Computed values

At the DFT (r2SCAN) level, α-Ga2O3 (R-3c) with Sn on 1.56% of the Ga sites (6.5×10²⁰ cm⁻³) (periodic array of neutral dopants, at the undoped r2SCAN lattice) (remark: not checked against measurements) shows a spin-orbit correction to the Fermi energy measured from the conduction band minimum of the undoped host with rigid bands at the same electron density of 0.000 eV.